Ag$_{4}$Sc (I4/mmm) was studied in r2SCAN, where its small-sphere absorption in water over the 400–700 nm range equals 19 μm²/μm³ and its small-sphere absorption in water over the 700–1350 nm range equals 6.1 μm²/μm³.
AuPd$_{4}$Ba$_{2}$Sb$_{3}$ (P$\bar{4}$m2) was studied in r2SCAN, where its small-sphere absorption in water over the 400–700 nm range equals 25 μm²/μm³ and its small-sphere absorption in water over the 700–1350 nm range equals 9.3 μm²/μm³.
Within r2SCAN, AuIrSr$_{2}$C (P4/mmm) is found to have a small-sphere absorption in water over the 400–700 nm range of 26 μm²/μm³ and a small-sphere absorption in water over the 700–1350 nm range of 5.9 μm²/μm³.
Within r2SCAN, Ru$_{2}$NiMo (P4/mmm) is found to have a small-sphere absorption in water over the 400–700 nm range of 6.1 μm²/μm³ and a small-sphere absorption in water over the 700–1350 nm range of 2.1 μm²/μm³.
Within r2SCAN, Cu$_{4}$La$_{3}$Ge$_{4}$ (Immm) is found to have a small-sphere absorption in water over the 400–700 nm range of 11 μm²/μm³ and a small-sphere absorption in water over the 700–1350 nm range of 4.3 μm²/μm³.
Within r2SCAN, LaBaB$_{12}$ (P4/mmm) is found to have a small-sphere absorption in water over the 400–700 nm range of 6.7 μm²/μm³ and a small-sphere absorption in water over the 700–1350 nm range of 20 μm²/μm³.
Bi12GaO20 (I23) was studied in r2SCAN, where its small-sphere absorption in water over the 400–700 nm range equals 0.64 μm²/μm³ and its small-sphere absorption in water over the 700–1350 nm range equals 1.4 μm²/μm³.
AuAgSr$_{4}$ (P4/mmm) was studied in r2SCAN, where its small-sphere absorption in water over the 400–700 nm range equals 65 μm²/μm³ and its small-sphere absorption in water over the 700–1350 nm range equals 7.6 μm²/μm³.
Ca2MgScSe4 (P2/m) was studied in r2SCAN, where its small-sphere absorption in water over the 400–700 nm range equals 2.8 μm²/μm³ and its small-sphere absorption in water over the 700–1350 nm range equals 13 μm²/μm³.
Within r2SCAN, AlGa$_{4}$Ni$_{5}$ (P4/mmm) is found to have a small-sphere absorption in water over the 400–700 nm range of 21 μm²/μm³ and a small-sphere absorption in water over the 700–1350 nm range of 11 μm²/μm³.
Within r2SCAN, V6WRh (Cmmm) is found to have a small-sphere absorption in water over the 400–700 nm range of 10 μm²/μm³ and a small-sphere absorption in water over the 700–1350 nm range of 3.2 μm²/μm³.
Within r2SCAN, AlCu$_{6}$Ge (Pmm2) is found to have a small-sphere absorption in water over the 400–700 nm range of 21 μm²/μm³ and a small-sphere absorption in water over the 700–1350 nm range of 2.3 μm²/μm³.
Within r2SCAN, Ir$_{3}$ZrB$_{4}$ (P6$_{3}$/m) is found to have a small-sphere absorption in water over the 400–700 nm range of 8.2 μm²/μm³ and a small-sphere absorption in water over the 700–1350 nm range of 3.9 μm²/μm³.
Within r2SCAN, Al$_{3}$Pt$_{2}$RhZr$_{3}$ (P$\bar{6}$2m) is found to have a small-sphere absorption in water over the 400–700 nm range of 14 μm²/μm³ and a small-sphere absorption in water over the 700–1350 nm range of 4.6 μm²/μm³.
Within r2SCAN, Sn$_{7}$La$_{3}$ (Cmmm) is found to have a small-sphere absorption in water over the 400–700 nm range of 15 μm²/μm³ and a small-sphere absorption in water over the 700–1350 nm range of 4.4 μm²/μm³.
Within r2SCAN, Ti2Ta3Ru (P63/mmc) is found to have a small-sphere absorption in water over the 400–700 nm range of 12 μm²/μm³ and a small-sphere absorption in water over the 700–1350 nm range of 2.8 μm²/μm³.
Within r2SCAN, ZnPd$_{4}$ (Fdd2) is found to have a small-sphere absorption in water over the 400–700 nm range of 16 μm²/μm³ and a small-sphere absorption in water over the 700–1350 nm range of 4.3 μm²/μm³.
Within r2SCAN, Mg4Co7As6 (Im-3m) is found to have a small-sphere absorption in water over the 400–700 nm range of 15 μm²/μm³ and a small-sphere absorption in water over the 700–1350 nm range of 4.1 μm²/μm³.
Within r2SCAN, Sn$_{2}$Ti$_{5}$As$_{2}$ (Cmce) is found to have a small-sphere absorption in water over the 400–700 nm range of 15 μm²/μm³ and a small-sphere absorption in water over the 700–1350 nm range of 6.0 μm²/μm³.
Ti$_{3}$HfC$_{2}$As$_{2}$ (P3m1) was studied in r2SCAN, where its small-sphere absorption in water over the 400–700 nm range equals 12 μm²/μm³ and its small-sphere absorption in water over the 700–1350 nm range equals 6.7 μm²/μm³.
AlRh$_{2}$ (Cmcm) was studied in r2SCAN, where its small-sphere absorption in water over the 400–700 nm range equals 16 μm²/μm³ and its small-sphere absorption in water over the 700–1350 nm range equals 3.4 μm²/μm³.
Within r2SCAN+rVV10, Bi$_{4}$ThAc$_{2}$La (P2/m) is found to have a small-sphere absorption in water over the 400–700 nm range of 9.6 μm²/μm³ and a small-sphere absorption in water over the 700–1350 nm range of 2.6 μm²/μm³.
Pd3PtB2 (Pm) was studied in r2SCAN, where its small-sphere absorption in water over the 400–700 nm range equals 16 μm²/μm³ and its small-sphere absorption in water over the 700–1350 nm range equals 7.8 μm²/μm³.
Within r2SCAN, Cu$_{2}$TeS (P$\bar{4}$m2) is found to have a small-sphere absorption in water over the 400–700 nm range of 51 μm²/μm³ and a small-sphere absorption in water over the 700–1350 nm range of 4.2 μm²/μm³.